Calculated properties

Cs2ZrCl6(111)/Cu2WS4(001), coincidence cell 2 was studied in r2SCAN+rVV10 with HSE06 band edges, where its valence offset (film less substrate) equals -1.50 eV and its conduction offset (film less substrate) equals 1.12 eV. Within r2SCAN+rVV10, a NaYS2(0001)/RbYS2(0001) stack is found to have a work of separation of 1.11 J/m², a shortest distance across of 3.06 Å and an interface dipole of 1.70 eV. a Ti3SiC2(0001)/SrTiO3(100) stack was studied in r2SCAN+rVV10 (remark: this method failed a lab check: work of separation), where its work of separation equals 3.22 J/m². an InGaN2(010) [wurtzite (10-10)]/Ge2ON2(110) stack was studied in r2SCAN+rVV10, where its work of separation equals 1.83 J/m², its shortest distance across equals 1.86 Å and its interface dipole equals -0.670 eV. P63/mcm Ta5N6(0001) on Pm-3m PrB6(111) was studied in r2SCAN+rVV10, where its work of separation equals 1.93 J/m², its shortest distance across equals 2.41 Å and its contact potential equals -0.0728 eV. Within r2SCAN+rVV10, P63/mmc AuSn(10-10) on Pbcn CaB2O4(001) (remark: this method failed a lab check: work of separation) is found to have a work of separation of 0.363 J/m². Within r2SCAN+rVV10 with HSE06 band edges, 1L-GaTe/Ag(111) (remark: this method failed a lab check: a barrier's change between two contacts, against spectra) is found to have an electron barrier of 0.449 eV and a hole barrier of 1.67 eV. Within r2SCAN+rVV10 with HSE06 band edges, a Ti3AlC2(0001) contact to rhombohedral MoS2(0001) (remark: this method failed a lab check: a barrier's change between two metals on one substrate) is found to have an electron barrier of 0.481 eV and a hole barrier of 0.930 eV.